zinc-blende gallium(III) arsenide, Fe in an interstitial position (Fe_i), charge +1, spin 3/2, about C3v symmetry, nucleus: As with 4 Ga at 2.47 to 2.49 Å and 1 Fe at 2.88 Å, 2.88 Å from the atom with the most spin, mean of 3 alike
functional: DD-PBE0 on HSE06 geometries
remark: the isotropic part lacks core polarization
isotropic ⁷⁵As hyperfine coupling a: 26.1 MHz
axial ⁷⁵As hyperfine coupling b (A∥ = a + 2b): -1.77 MHz